Computed values

r2SCAN predicts that Dy2O2(CN2) in P-3m1 has an electron Frohlich coupling of 2.18, an electron polaron binding of 142 meV, an electron polaron mass of 1.1 m_e, a hole Frohlich coupling of 5.37, a hole polaron binding of 365 meV and a mean longitudinal polar phonon of 62 meV. r²SCAN with spin–orbit coupling gives electrons as charge carriers in monoclinic Cu2SiS3 in Cc (remark: The undoped crystal's own electrons and holes change the coefficient by 10 μV/K or more up to 10¹⁸ per cm³ at 900 K, and the second set's often at heavier doping and lower temperature too. Those values hang on the gap, and on giving electrons and holes the same relaxation time. r2SCAN usually makes a gap too narrow. HSE06 gives these bands a gap of 1.75 eV) a Seebeck coefficient at 900 K (doping 1e+18 per cm³) of -532 μV/K, a Seebeck coefficient at 900 K (doping 1e+19 per cm³) of -505 μV/K, a Seebeck coefficient at 900 K (doping 1e+20 per cm³) of -312 μV/K and a Seebeck coefficient at 900 K (doping 1e+21 per cm³) of -126 μV/K.